Compound & Symmetry & lab value & Theory & E$_{f}$ [eV atom⁻¹] \\
\hline
Ce$_{2}$Br$_{5}$F$_{2}$ & Cmmm, No. 65 & - & r2SCAN+U & -2.57 \\
calcium bismuth indium chloride (CaBiInCl$_{6}$) & P$\bar{3}$1c, No. 163 & - & r2SCAN+rVV10 & -1.68 \\
Pu(SO4)2 & R3 & Pu(SO4)2 (phase not stated): formation enthalpy -526 kcal/mol (298 K) & r2SCAN+U & -2.03 \\
Ti6Ga2N & P4/mmm & - & r2SCAN meta-GGA & -0.75 \\
VNi4Pt & P21/m & - & r2SCAN meta-GGA & -0.20 \\
intermetallic Zr$_{5}$Au$_{4}$In & P4/mmm, No. 123 & - & r2SCAN meta-GGA & -0.51 \\
ZrBrCl$_{2}$ & Amm2, No. 38 & - & r2SCAN+rVV10 & -1.93 \\
intermetallic Ca$_{3}$Zn$_{2}$Al$_{9}$ & Immm, No. 71 & - & r2SCAN meta-GGA & -0.24 \\
indium gallium plutonium iodide (In$_{2}$GaPuI$_{6}$) & R3, No. 146 & - & r2SCAN+rVV10 & -0.78 \\
NiAu4Sn10 & R-3m & - & r2SCAN meta-GGA & -0.04 \\
Y4GePSe2 & P2/m & - & r2SCAN meta-GGA & -1.85 \\
CoTeSe$_{2}$ & C2/m, No. 12 & - & r2SCAN meta-GGA & -0.15 \\